formula & symmetry & system & functional & remark & result \\
\hline
RhH(CO)(a) → Rh(CO)(a) + H(a) on the Rh(111) facet & - & - & harmonic transition-state theory on RPBE//rev-vdW-DF2 & a ligand is bound by another atom than usual & log10 of the forward rate constant in s⁻¹ (200 °C) 13.0; log10 of the forward rate constant in s⁻¹ (300 °C) 13.1; log10 of the forward rate constant in s⁻¹ (400 °C) 13.1 \\
β-Ga2O3 & C2/m & Be on Ga's site next to Zr on Ga's site, charge +1, spin 1/2, on the Ga site with 4 O at a mean 1.84 Å and the Ga site with 6 O at a mean 2.00 Å, about C1 symmetry, nucleus: O with 1 Be at 1.87 Å and 2 Ga at 2.11 Å, with the most spin & HSE06 & - & isotropic ¹⁷O hyperfine coupling a -52.6 MHz; axial ¹⁷O hyperfine coupling b (A∥ = a + 2b) -133 MHz; quadrupole coupling eQVzz/h of ¹⁷O -14.2 MHz; field-gradient asymmetry η 0.08; net spin on the atom (in its Voronoi cell) 0.914 electrons; net s spin on the atom (in its PAW sphere) 0.013 electrons \\